Computed values

We ran WC on a (11-20) surface slab of RbMgCrBr6 (~10 Å thick, outermost Br replaced by I) and found that its ionization potential is 5.9 eV.